Computed values

1. Si(001) surface with a 2×1 surface unit cell and Cl termination, reaction SiH4(g) + Cl* → H* + SiH3Cl(g) (exchange with a surface group; the two bonds swap partners) at a surface Ge atom next to Ge, 2.36 nm² slab cell: rev-vdW-DF2//r2SCAN+rVV10 (remark: not checked against measurements) adsorption energy prior to reaction, negative for binding -0.13 eV
2. α-quartz SiO2(10-10) with 7.6 vicinal silanols per nm², etch step (*O)3Si(OH) + HF(g) → (*O)3SiF + H2O(g) (HF replacing OH), 1.31 nm² cell: RPBE//r2SCAN+rVV10 (remark: not checked against measurements) pre-reaction adsorption energy (negative = favorable) -0.32 eV, net energy change from isolated reactants to isolated products -0.05 eV, relative energy of the adsorbed product state (separated reactants = 0) -0.40 eV, desorption energy of the gas-phase product 0.36 eV
3. clean silicon (001) surface with a 2×1 reconstruction, reaction SiCl4(g) → SiCl3* + Cl* (dissociative adsorption; the two halves go to the two atoms of one dimer) at whichever two nearby dimer atoms give the lowest path (bare Si and bare Si), 2.36 nm² slab cell: RPBE//r2SCAN+rVV10 (remark: not checked against measurements) adsorption energy prior to reaction, negative for binding 0.26 eV, reaction energy relative to the separated reactants -1.60 eV
4. Ge(001) surface with a 2×1 surface unit cell and Cl termination, reaction SiH4(g) + Cl* → SiH3* + HCl(g) (exchange with a surface group; the two bonds swap partners) at a surface Ge atom, 2.56 nm² slab cell: RPBE//r2SCAN+rVV10 (remark: not checked against measurements) adsorption energy prior to reaction, negative for binding 0.33 eV, E(separated products) − E(separated reactants) 0.27 eV, energy change from separated reactants to products still adsorbed on the surface 0.89 eV, E_des of the gaseous product -0.62 eV
5. clean Si(001)-2×1 with a single As atom at the nearest non-bonded equivalent surface site, reaction GeH4(g) → GeH3* + H* (dissociative adsorption) at the two atoms of one dimer (bare Si and bare Si), 2.36 nm² slab cell: rev-vdW-DF2//r2SCAN+rVV10 (remark: not checked against measurements) adsorption energy prior to reaction, negative for binding -0.36 eV, reaction energy relative to the separated reactants -2.23 eV
6. β-Si3N4(0001) with 6.0 OH and 6.0 NH per nm², etch step (*N)2(*NH)Si(OH) + HCl(g) → (*N)2(*NH)SiCl + H2O(g) (HCl replacing OH), 1.50 nm² cell: RPBE//r2SCAN+rVV10 (remark: not checked against measurements; the surface is metastable, as it has a lower form) pre-reaction adsorption energy (negative = favorable) -0.03 eV, net energy change from isolated reactants to isolated products 0.31 eV, relative energy of the adsorbed product state (separated reactants = 0) 0.29 eV, desorption energy of the gas-phase product 0.02 eV
7. hydroxylated wurtzite ZnO(0001), with 5.6 bridging OH per nm², reaction O-ZnEt* + O3 → O-Zn(CH2CH2-OOOH)* (oxidant's insertion; following O-H* + ZnEt2 → O-ZnEt* + C2H6; the grafted Zn is bonded to one O and one OH of the surface), 1.08 nm² cell: rev-vdW-DF2//r2SCAN+rVV10 (remark: not checked against measurements; an electron probably moves on adsorption; its electronic state is in doubt; the polar slab has an unscreened field; the surface has already gained unpaired spins) adsorption energy prior to reaction, negative for binding -1.21 eV
8. β-ZrF4(100) with one added ZrF4 unit, ligand transfer F* + HCl → Cl* + HF, which hands Cl to the added Zr atom (originally bonded to 6 F), lateral cell area of 1.54 nm²: r2SCAN+rVV10 (remark: not checked against measurements) pre-reaction adsorption energy, negative for a bound state -0.58 eV, energy of reaction between the separated reactants and the separated products 0.37 eV, reaction energy with products still adsorbed, relative to the separated reactants -0.80 eV, desorption energy (E_des) of the gas-phase product 1.18 eV